Computed values

When Bi$_{2}$OI$_{4}$ (P-1) is calculated with r2SCAN+rVV10, the magnetic moment is 0.00 μB/atom.
We ran r2SCAN meta-GGA on Cu2In9N8 (I-4m2) and found that its magnetic moment is 0.00 μB/atom.
We ran vdW-DF-cx on LuSe$_{2}$ (P2$_{1}$/c) and found that its magnetic moment is 0.00 μB/atom.
When Ag$_{3}$Ru$_{5}$Te$_{10}$ (P2$_{1}$/c) is calculated with r2SCAN+rVV10, the magnetic moment is 0.00 μB/atom.
We ran r2SCAN meta-GGA on CdGaSbS (Pmn2$_{1}$) and found that its magnetic moment is 0.00 μB/atom.
When Ti$_{2}$V$_{2}$W$_{2}$Zn (I4/mmm) is calculated with r2SCAN meta-GGA, the magnetic moment is 0.00 μB/atom.
When NdAsSe (P2$_{1}$/m) is calculated with r2SCAN+rVV10 (remark: 4f moments left out), the magnetic moment is 0.00 μB/atom.
When LaNF2 (Immm) is calculated with r2SCANh, the magnetic moment is 0.00 μB/atom.
When TlMoO4 (P-3m1) is calculated with DFT (PBEsol), the magnetic moment is 0.00 μB/atom.
We ran r2SCAN meta-GGA on LiSrBi (Pnma) and found that its magnetic moment is 0.00 μB/atom.
We ran r2SCAN meta-GGA on Ba2AuSn16 (C2/m) and found that its magnetic moment is 0.00 μB/atom.
When Al$_{4}$SbAs$_{3}$ (Pmn2$_{1}$) is calculated with r2SCAN+rVV10, the magnetic moment is 0.00 μB/atom.